Relaxed structures from a DFT study of the reaction CH3CH2OH* → CH2CH2OH* + H* on Mo(110) precovered with 1.7 PhEt per nm²

They can include metastable forms and reference structures, such as a clean host or a free molecule. Learned potentials proposed many of the starting structures, and made any amorphous part.

A slab (C24H30Mo100), relaxed in rev-vdW-DF2 with the first 50 atoms held:
154
Lattice="13.6343 0 0 -4.5448 12.8545 0 0 0 25" pbc="T T F"
Mo 0 0 6
Mo 2.727 0 6
Mo 5.454 0 6
Mo 8.181 0 6
Mo 10.907 0 6
Mo -0.909 2.571 6
Mo 1.818 2.571 6
Mo 4.545 2.571 6
Mo 7.272 2.571 6
Mo 9.998 2.571 6
Mo -1.818 5.142 6
Mo 0.909 5.142 6
Mo 3.636 5.142 6
Mo 6.363 5.142 6
Mo 9.089 5.142 6
Mo -2.727 7.713 6
Mo 0 7.713 6
Mo 2.727 7.713 6
Mo 5.454 7.713 6
Mo 8.181 7.713 6
Mo -3.636 10.284 6
Mo -0.909 10.284 6
Mo 1.818 10.284 6
Mo 4.545 10.284 6
Mo 7.272 10.284 6
Mo 0.909 1.286 8.226
Mo 3.636 1.286 8.226
Mo 6.363 1.286 8.226
Mo 9.089 1.286 8.226
Mo 11.816 1.286 8.226
Mo 0 3.856 8.226
Mo 2.727 3.856 8.226
Mo 5.454 3.856 8.226
Mo 8.181 3.856 8.226
Mo 10.907 3.856 8.226
Mo -0.909 6.427 8.226
Mo 1.818 6.427 8.226
Mo 4.545 6.427 8.226
Mo 7.272 6.427 8.226
Mo 9.999 6.427 8.226
Mo -1.818 8.998 8.226
Mo 0.909 8.998 8.226
Mo 3.636 8.998 8.226
Mo 6.363 8.998 8.226
Mo 9.089 8.998 8.226
Mo -2.727 11.569 8.226
Mo 0 11.569 8.226
Mo 2.727 11.569 8.226
Mo 5.454 11.569 8.226
Mo 8.181 11.569 8.226
Mo 5.453 0.011 10.435
Mo 10.902 0.002 10.433
Mo -0.909 2.571 10.427
Mo 0.914 5.147 10.435
Mo 2.738 7.718 10.437
Mo 10.898 7.713 10.437
Mo -0.914 10.284 10.444
Mo 4.535 10.277 10.445
Mo 1.791 2.571 10.453
Mo 4.518 2.583 10.468
Mo 7.286 2.554 10.463
Mo 10.018 2.573 10.46
Mo -1.815 5.134 10.475
Mo 6.363 5.135 10.451
Mo 9.081 5.149 10.454
Mo 3.629 5.157 10.451
Mo -0.002 7.715 10.477
Mo 5.459 7.709 10.472
Mo 8.179 7.724 10.463
Mo -3.622 10.27 10.451
Mo 1.805 10.295 10.477
Mo 7.26 10.29 10.462
Mo 3.64 12.835 10.455
Mo -4.533 12.851 10.479
Mo -1.797 12.85 10.453
Mo 0.934 1.296 12.568
Mo 3.65 1.278 12.578
Mo 6.351 1.289 12.573
Mo 5.479 3.857 12.587
Mo 8.147 3.885 12.598
Mo 10.858 3.867 12.583
Mo -0.972 6.429 12.589
Mo 4.558 6.407 12.59
Mo 7.273 6.428 12.614
Mo 9.988 6.421 12.591
Mo 0.956 8.971 12.585
Mo 3.641 9.003 12.577
Mo 6.357 8.98 12.594
Mo 9.066 8.999 12.59
Mo 8.194 11.55 12.578
Mo 2.717 11.589 12.581
Mo 9.062 1.301 12.74
Mo 11.798 1.299 12.656
Mo 2.754 3.842 12.742
Mo 0.02 3.868 12.67
Mo 1.819 6.419 12.681
Mo -1.825 9.007 12.693
Mo -2.755 11.598 12.744
Mo -0.01 11.555 12.709
Mo 5.455 11.592 12.691
C 0.205 5.551 14.625
C -0.26 9.778 14.59
C 7.064 12.424 14.623
C 11.772 1.005 14.839
C 10.587 1.823 14.79
C 1.291 3.335 14.794
C 2.675 5.398 14.813
C -1.263 12.016 14.836
C 4.609 12.652 14.834
C 9.238 1.258 14.911
C 2.628 3.934 14.908
C 0.083 4.116 14.857
H -0.697 6.139 14.896
C 1.488 6.21 14.858
C -1.551 9.149 14.88
H 0.625 9.155 14.855
C -2.71 9.985 14.877
C -0.064 11.21 14.879
C -2.596 11.433 14.926
C 5.769 11.804 14.872
H 7.941 11.795 14.886
H 1.225 2.285 15.124
H 10.68 2.869 15.124
H 3.376 0.191 15.202
H 3.609 5.858 15.165
H 9.974 9.549 15.21
H 3.668 12.221 15.188
H 12.672 1.383 15.331
H -0.805 3.715 15.352
H 1.525 7.172 15.372
H -1.599 8.168 15.355
H 5.711 10.826 15.354
H -3.378 12.003 15.434
H 7.204 1.666 15.487
H 3.721 2.183 15.523
H 8.259 3.075 15.518
H 4.663 3.668 15.538
H 1.975 11.066 15.502
H 1.276 12.694 15.654
C 8.223 1.996 15.765
C 3.665 3.256 15.784
C 1.063 11.62 15.799
C 8.451 1.788 17.267
C 3.381 3.418 17.282
C 0.749 11.34 17.275
H 0.547 10.27 17.44
H 8.38 0.721 17.533
H 2.402 2.989 17.548
H 9.449 2.142 17.568
H 3.368 4.481 17.567
H -0.139 11.903 17.6
H 7.702 2.337 17.858
H 4.15 2.914 17.886
H 1.593 11.631 17.919
